Calculated properties

When the complex of 3-fold coordinated H with an adjacent Al atom in the polar HfO₂ polymorph at a chemical potential offset Δμ(O) = −3.9 eV is calculated with VASP (PBEsol, Makov-Payne) (remark: Fermi level 2 eV below the conduction edge), the formation energy is 1.70 eV.